CoCu (space group R-3m) by r2SCAN => N(E) within ~0.2 eV of E<sub>F</sub> 0.539 states/eV per atom, mean carrier speed at the Fermi energy 5.302 10⁵ m/s, spin polarization P close to the Fermi level -48.85 %, maximum atom-resolved spin moment 1.852 μ_B
CoNiAu2Sn4 (space group C2/m), -3% biaxial strain in the (001) plane by PBEsol => atomic volume 18.6 Å³/atom